DFT results

At the r2SCAN+rVV10 level, single F adatom on a freestanding 1T-SnSe2 monolayer (remark: the same atoms are lower as another defect; such values missed their lab check) shows a transition level above valence band (+2/+1) of -0.32 eV, a transition level below conduction band (+2/+1) of 1.42 eV, a transition level relative to the vacuum level (+2/+1) of -6.65 eV, a transition level above valence band (+1/0) of 0.39 eV, a transition level below conduction band (+1/0) of 0.72 eV and a transition level relative to the vacuum level (+1/0) of -5.95 eV.
According to PBEsol, TiFe (Pm-3m) (r2SCAN structure) has a ballistic conductance per area (across the (001) plane) of 0.372 ×10¹⁵ S/m², a ballistic conductance per area (across the (110) plane) of 0.366 ×10¹⁵ S/m² and a ballistic conductance per area (across the (111) plane) of 0.364 ×10¹⁵ S/m².
According to HISS, Re on Si's site in diamond cubic Si (Fd-3m) (net spin 2 μB at charge +1 and 1 μB at charge 0) has a mass-weighted displacement ΔQ between the charge states (+1/0) of 0.63 amu^½ Å and a largest displacement of an atom between the charge states (+1/0) of 0.04 Å.
According to PBEsol + Boltzmann transport, Si-terminated fluorite CoSi2(111) under a thin melt-quenched TaN layer (44 at./nm² overlayer, 2-sample average, terminating plane 0.77 Å above the next (Co) plane as cut, in-plane cell area 147 Å²) (remark: the same calculation in r2SCAN missed its lab check on pure metals; a learned potential made the layer) has a diffuseness 1 - p of electron scattering (share of drift momentum lost, 0 if specular) of 0.761 and an added resistivity times thickness per surface of a thick film of 14.14 μΩ cm nm.
At the PBEsol on rescaled r2SCAN geometries level, a freestanding 0.67-nm-thick (110)-oriented thin film of cubic Rh (Fm-3m, #225) (5-atomic-layer slab, ordered F adsorption on the top side at a coverage of 9.8 × 10¹⁴ atoms/cm²) (remark: not checked against measurements) shows an adsorption energy per F atom (against ½ F2, negative if bound, without zero-point energy) of -2.60 eV.
According to r²SCAN, cubic Mo (Im-3m, #229) (under uniaxial strain perpendicular to (100), in-plane lattice parameters fixed) (remark: past the first instability in r2SCAN) has a volume change (at 30% tensile strain) of 30.0 % and a volume change (at 33% tensile strain) of 33.0 %.
At the PBEsol level, rhombohedral TaHgS2 (R-3m, #166) (r2SCAN-relaxed structure) (remark: without dispersion, so weakly bound layers or chains may lie too far apart; the lattice has imaginary phonons at 295 K in one or more functionals) shows a product ρλ of resistivity and mean free path (constant mean free path, along a) of 14.2 ×10⁻¹⁶ Ω m², a product ρλ of resistivity and mean free path (constant mean free path, along c) of 84.4 ×10⁻¹⁶ Ω m² and a product ρλ of resistivity and mean free path (constant mean free path, from the conductivity's mean over directions) of 19.6 ×10⁻¹⁶ Ω m².
At the r²SCAN level, an O atom (neighbours Ga at 1.80 Å (which has 4 O), Ga at 1.84 Å (3 O), Zn at 1.97 Å (4 O); 3.05 Å from the defect) at an O vacancy (charge +1; the missing O was bonded to 1 In, 1 Ga and 1 Zn; nearest metals Ga at 1.9 Å, Zn at 2.5 Å, In at 2.6 Å, In at 3.1 Å and Ga at 3.4 Å) in amorphous In-Ga-Zn oxide (In:Ga:Zn = 3:2:1) (remark: not checked against measurements; a learned potential made the glass; it may ionize in a larger cell; this form is never the stable one in HSE06) shows an isotropic ¹⁷O hyperfine coupling of -41.9 MHz, a principal ¹⁷O hyperfine value (smallest in size) of -33.8 MHz, a principal ¹⁷O hyperfine value (middle in size) of -34.1 MHz and a principal ¹⁷O hyperfine value (largest in size) of -57.9 MHz.
At the TASK on r2SCAN geometries level, SiGe (space group F-43m) doped with 8.7×10²⁰ cm⁻³ Sb occupying 3.7% of the Ge sublattice (ordered alloy, periodically repeated neutral dopants, lattice constants fixed at the undoped r2SCAN values, no SOC) (remark: the same calculation in HSE06 missed its lab check) shows a Fermi level above the valence band edge of 1.333 eV, an optical effective mass of the electrons of 0.362 m_e and a unscreened plasma energy of 1.82 eV.
At the ωB97M-V//ωB97X-D3(BJ) level, gaseous Ta(NtBu)Br (name: bromo(tert-butylimido)tantalum) (remark: not checked against measurements; a ground state's spin is unsure; spin-contaminated) shows a vertical ionization energy of 7.15 eV, an adiabatic ionization energy of 6.93 eV, a vertical electron affinity of 1.41 eV and an adiabatic electron affinity of 1.83 eV.
At the r²SCAN level, a N interstitial defect in 4H-SiC shows a Bader charge of the N atom (defect charge +2) of -1.77 e, a Bader charge of the N atom (defect charge 0) of -2.03 e and a Bader charge of the N atom (defect charge -1) of -1.93 e.
According to r2SCAN+rVV10, charge-compensated La/Si co-doped polar orthorhombic Hf0.5Zr0.5O2 (Pca2_1) with La on 12.5% and Si on 6.25% of cation sites and vacancies on 3.12% of O sites (zero pressure, one Hf13Zr13La4Si2O62 SQS) has a mean Bader charge of La of 2.17 e, a mean Bader charge of Hf of 2.71 e, a mean Bader charge of Zr of 2.68 e, a mean Bader charge of Si of 3.31 e and a mean Bader charge of O of -1.38 e.
At the r²SCAN level, an N vacancy near the interface of Si4O5N2 on Si(001) (3.4 Å into the amorphous Si4O5N2 from interface 1, at a site bonded to 3 Si) (remark: one site in one model; the same calculation in HSE06 missed its lab check) shows a transition level above valence band of Si (0/-1) of 0.76 eV.
According to r2SCAN-D4//PBE0-D3(BJ), the gas-phase reaction In(tfac)3 → In(tfac)2 + tfac (tfac: trifluoroacetylacetonato) (remark: not checked against measurements) has a bond dissociation enthalpy at 298 K of 369.2 kJ/mol.
According to transition-state theory on rev-vdW-DF2//r2SCAN+rVV10, the reaction O-H* + Hf(NMe2)4 → O-Hf(NMe2)3* + HNMe2 (Hf(NMe2)4 = tetrakis(dimethylamido)hafnium) at a full inhibitor layer of butanoic acid (bound by nPrCOOH + OH* → C4H7O2* + H2O; 3.4 per nm²) on OH-terminated amorphous SiO2 (4.1 OH nm⁻²) (10 Pa gas pressure, 1.45 nm² cell) (remark: not checked against measurements; an unconfirmed saddle; one patch of a glass that a learned potential made; the slab has a lower form; with estimated vibrations) has a Arrhenius activation energy of the reaction from the adsorbed state (250 °C) of 1.41 eV, a log10 of the rate constant of the reaction from the adsorbed state in s⁻¹ (250 °C) of -3.5, a log10 of the reverse rate constant in s⁻¹ (250 °C) of 4.3 and a log10 of the reaction probability per collision (250 °C) of -16.5.
At the PBE0-D3(BJ)/SMD//B3LYP-D4 level, the aqueous cleavage of the Si-N bond of Si(OSi(OH)3)(OH)2-NHSiH3 (a cluster model of nitride with silica on it) by water (helped by H3PO4) (3 additional explicit water molecules, 1 M etchant, associative mechanism) (remark: this method missed its lab check) shows a Gibbs energy of the reactant complex relative to the separated reactants (25 °C) of 2.7 kJ/mol, a Gibbs energy of the first transition state relative to the separated reactants (Si-O forms, 25 °C) of 35.5 kJ/mol, a Gibbs energy of the intermediate relative to the separated reactants (adduct, 25 °C) of 16.1 kJ/mol, a Gibbs energy of the second transition state relative to the separated reactants (Si-N breaks and H transfer, 25 °C) of 32.2 kJ/mol and a Gibbs energy of the product complex relative to the separated reactants (25 °C) of -50.3 kJ/mol.
At the LAK on r2SCAN geometries level, a Zn atom (bonded to 4 O; 3.42 Å from the defect) at interstitial H (charge +1; as a hydroxyl; nearest metals Zn at 2.5 Å, Ga at 2.6 Å, Zn at 2.6 Å, In at 2.6 Å and In at 2.8 Å) in low-density amorphous InGaZnO4 (4.75 g/cm³) (remark: such values missed their lab check; a learned potential made the glass) shows a quadrupole coupling C_Q of ⁶⁷Zn of 28.1 MHz.
At the HSE06 level, a substitutional H impurity at the P site in zinc-blende AlP (F-43m, #216) shows a transition level above valence band (+2/0) of 1.20 eV and a transition level below conduction band (+2/0) of 1.08 eV.
At the PBE0-D3(BJ)/SMD//B3LYP-D4 with no outer waters level, the aqueous conversion of [Ni(OH)3(H2O)3]⁻ (distorted octahedral, triplet) to [Ni(OH)3(H2O)2]⁻ (square pyramidal, triplet) (mass-balanced with liquid-phase water) (remark: not checked against measurements) shows a standard Gibbs energy change at 25 °C of -6.5 kJ/mol.
At the DD-r2SCAN level, a F–C defect pair (F_O–C_Al) in alpha-Al2O3 (energetically preferred configuration in each charge state) (remark: not checked against measurements) shows a transition level above valence band (+1/0) of 6.03 eV, a pressure coefficient of the transition level's height above the valence band (+1/0) of 6 meV/GPa and a pressure coefficient of the transition level's depth below the conduction band (+1/0) of 45 meV/GPa.
According to HSE06, a Ga vacancy near the interface of Al2O3 on GaN(0001) (depth 3.4 Å in GaN, interface 1 = Ga-polar (0001) GaN meeting Al2O3, 4 N nearest neighbours) (remark: one site in one model; the defect moves or rebonds away from this site) has a net spin moment (charge state +1) of 0.00 μB and a shortest distance across the vacancy, N-N (charge state +1) of 1.55 Å.
According to r2SCAN+rVV10, 5-atom copper cluster on the (0001) surface of cobalt (unreacted with the surface) (remark: this method missed its lab check) has an energy of the heaped or upright form less the flat-lying form of 0.65 eV.
At the RPBE//rev-vdW-DF2 level, the reaction SiHN(CH3)2* → N(CH3)2* + SiH* on Si-terminated tetragonal WSi2(112) (remark: the surface itself rearranges; the top lies below the separated reactants or products) shows an activation barrier from the adsorbed reactant of -0.01 eV.
According to DD-PBE0, interstitial molecular O2 in amorphous indium gallium oxide (In:Ga = 2:1) (void-adjacent site where it sits as triplet O2 in charge state 0, neither O bonded to a metal) (remark: a learned potential made the glass; not checked against measurements, and a related check on crystals missed; one site in one model) has a transition level below conduction band (0/-1) of 0.42 eV.
At the harmonic transition-state theory on r2SCAN+rVV10//rev-vdW-DF2 level, H loss from CH3CH2CH* to give CH3CH2C* and H* on the Si-terminated (10-11) facet of hexagonal-phase MoSi2 (remark: the same calculation in rev-vdW-DF2 missed its lab check on barriers) shows a log10 of the forward rate constant in s⁻¹ (200 °C) of 4.8, a log10 of the forward rate constant in s⁻¹ (300 °C) of 6.3, a log10 of the forward rate constant in s⁻¹ (400 °C) of 7.3 and a log10 of the backward rate constant in s⁻¹ (300 °C, per site at unit coverages) of 6.6.
According to HSE06 on r2SCAN geometries, an O atom (bonded to 2 Ga and 1 Zn; 3.00 Å from the defect) at interstitial H (charge -1; as H on metal; nearest metals In at 1.8 Å, Zn at 2.2 Å, Zn at 2.9 Å, Zn at 2.9 Å and Ga at 3.1 Å) in amorphous In-Ga-Zn oxide (In:Ga:Zn = 1:3:2) (remark: such values missed their lab check; a learned potential made the glass; usually not the lowest form at this charge; includes a lasting rearrangement of the glass) has a quadrupole coupling C_Q of ¹⁷O of 6.12 MHz.
At the r2SCAN-D4//ωB97X-D3(BJ) level, the gas-phase ion-pair formation e⁻ + RhI(CO)2 → Rh(CO)2⁺ + I⁻ + e⁻ (remark: not checked against measurements; a ground state's spin is unsure) shows a thermochemical threshold energy at 0 K of 7.75 eV.
At the r²SCAN level, an O atom (bonded to 2 In and 2 Zn; 2.63 Å from the defect) at an O vacancy (charge 0; the missing O was bonded to 2 Ga and 1 Zn; nearest metals Ga at 1.4 Å, Ga at 1.4 Å, Zn at 2.1 Å, In at 3.1 Å and Zn at 3.2 Å) in amorphous 1:1:2 indium-gallium-zinc oxide (remark: such values missed their lab check; a learned potential made the glass) shows a quadrupole coupling C_Q of ¹⁷O of 1.96 MHz and a field-gradient asymmetry η of 0.58.
At the r2SCAN-D4//ωB97X-D3(BJ) level, the electron-impact fragmentation of HfI4 gas into the cation HfI3⁺ and the atomic anion I⁻ (remark: not checked against measurements) shows a thermochemical threshold energy at 0 K of 7.99 eV.
At the r²SCAN level, a substitutional As impurity at the In site in InP (energetically preferred configuration in each charge state) shows a relaxation volume (charge +2, Fermi level at the valence band top) of -4.3 Å³, a relaxation volume (charge +2, Fermi level at the conduction band bottom) of 23.1 Å³, a slope of the formation energy with tensile biaxial strain in the (001) plane (charge +2, Fermi level at the valence band top) of 17 meV/% and a slope of the formation energy with tensile strain under uniaxial stress along [110] (charge +2, Fermi level at the valence band top) of 8 meV/%.
At the ωB97M-V//ωB97X-D3(BJ) level, the electron-induced heterolytic dissociation MoCl2(CO)3 → MoCl2(CO)2⁻ + CO⁺ in the gas phase (remark: not checked against measurements; a ground state's spin is unsure) shows a thermochemical threshold energy at 0 K of 12.24 eV.
At the r²SCAN level, an N DB with two Si back bonds and one Ga back bond near the Si3N4/GaN interfaces on the polar faces (1.5 Å into the amorphous Si3N4 from interface 1, the Ga face, (0001), of GaN against Si3N4, total charge 0, reaction: N• + H2 → N-H + H) (remark: one path at one site in one model; the released atom ends up bonded, not free; not checked against measurements) shows a reverse barrier of 1.84 eV.